Computed values

Calculations on orthorhombic Ni5Ru3 (Cmmm) with PBEsol yield a formation energy from the elements of 0.14 eV/atom. Calculations on orthorhombic AuCeOS (Cmme) (+1.8% shear strain between [010] and [001]) with HSE06 yield a magnetization M of 0.25 μB/atom. Measurements on unstrained MnCo2Si (Fm-3m) find a = 5.654 Å (bulk). Calculations on Heusler MnCo2Si (Fm-3m) (-1% biaxial strain in the (111) plane) with PBEsol yield a lattice constant a of 5.535 Å, a crystal density of 7.872 g/cm³, a mean NN distance of 2.387 Å, a d_min(Mn–first shell) of 2.389 Å, a maximum distance from Mn to its first-shell neighbors of 2.418 Å and a relative change in the (111) interplanar spacing of 0.635 %. With r2SCAN, we obtain for FeCo9Pt2 (P3m1) (+1% biaxial strain in the (11-20) plane) a density of states within about 0.4 eV of the Fermi energy of 0.758 states/eV per atom, a near-E_F spin polarization of -65.60 % and a highest spin magnetic moment among all atomic sites of 3.066 μB. Calculations on PbSn2HgSe4 (Cmmm) with PET-MAD-S 1.6 (machine-learned potential) yield a wavenumber of the lowest-lying optical phonon at the Brillouin zone centre (negative if imaginary) of -63.18 cm-1. Calculations on rhombohedral AcBiCd2O6 (R3) with HSEsol yield an average electron effective mass of 0.28 mₑ. With r2SCAN, we obtain for orthorhombic Ag2Se3Sn (Cmc21) (-1.5% biaxial strain in the (001) plane) a strain energy E_s of 2.587 meV per atom and a half-trace of the in-plane stress tensor (compression negative) of -0.974 GPa. When HgS (red, P3121) is measured, the formation enthalpy is -13.9 kcal/mol (298 K). Calculations on rock-salt HgS (Fm-3m) with PBEsol yield a formation energy from the elements of -0.05 eV/atom.